At the PBEsol on HSE06 geometries level, O-site S next to Hf-site Ba in monoclinic hafnium oxide (charge -1, spin 1/2, on the O site with 3 Hf at a mean 2.08 Å, about C1 symmetry, nucleus: S with 2 O at 2.31 to 2.54 Å, 3 Hf at 2.45 to 2.71 Å and 1 Ba at 2.97 Å, part of the defect and with the most spin) (remark: this charge is never the stable one) shows a quadrupole coupling eQVzz/h of ³³S of -26.8 MHz and a net spin on the atom (in its Voronoi cell) of 0.514 electrons.